{"formula": "clean Cu(111)", "case": "ordered monolayer of the carboxylic acid C3H6O2 (R-COOH → RCOO* + ½ H2, R = ethyl), 4.55 molecules per nm², 1 per cell", "xc": "BEEF-vdW on rev-vdW-DF2 geometries", "remark": "not checked against measurements", "monolayer formation energy per molecule from the uncoated substrate and the vapor (negative values favorable) [eV]": -0.52, "work function of the unfunctionalized surface [eV]": 4.98}
{"formula": "bare (0001) surface of α-Al2O3", "case": "ordered monolayer of the amine C4H11N (R-NH2 → RNH2*, R = butyl), 3.41 molecules per nm², 2 per cell", "xc": "rev-vdW-DF2", "remark": "not checked against measurements", "monolayer formation energy per molecule from the uncoated substrate and the vapor (negative values favorable) [eV]": -2.04, "SAM formation energy per area vs the unfunctionalized surface and gas-phase precursor (favorable when negative) [eV/nm²]": -6.9}
{"formula": "clean W(110)", "case": "ordered monolayer of the amine C18H39N (R-NH2 → RNH2*, R = octadecyl), 4.04 molecules per nm², 2 per cell", "xc": "rev-vdW-DF2", "remark": "not checked against measurements", "monolayer formation energy per molecule from the uncoated substrate and the vapor (negative values favorable) [eV]": -2.61, "SAM formation energy per area vs the unfunctionalized surface and gas-phase precursor (favorable when negative) [eV/nm²]": -10.5, "work function of the unfunctionalized surface [eV]": 5.07}